Calculated properties

1. BaCaCuAl (R3m), Ni at the Al position (Ni_Al), 1 in 7: LDA D(E) averaged from about 0.4 eV below to about 0.4 eV above EF 0.808 states/eV per atom
2. ThCo9Si2 (I41/amd), Fe substituting for Co (10-fold site), 1 in 18: HSEsol D(E) averaged from about 0.4 eV below to about 0.4 eV above EF 0.356 states/eV per atom, spin polarisation in the vicinity of the Fermi level -1.60 %, total magnetization of the cell 29.23 Bohr magnetons, maximum atom-resolved spin moment 2.993 Bohr magnetons